compound; symmetry; functional; remark; net magnetic moment μ [μ_B/atom]
RbCuC2; No. 194; HSE06 hybrid DFT; -; 0.00
LaAlH6; R-3m; r2SCAN+rVV10; -; 0.00
RhSbO4; No. 113; r2SCAN meta-GGA; -; 0.00
CuInTe2; No. 122; r2SCAN+rVV10; -; 0.00
Tl2Pb7S10; No. 164; r2SCAN meta-GGA; -; 0.00
cubic CsGeCl3; -; r2SCAN+rVV10; -; 0.00
Cs4Ti3F13; No. 119; r2SCAN+U; the magnetic order is undecided; 0.15
TlBaLaCuO5; No. 99; r2SCAN meta-GGA; -; 0.00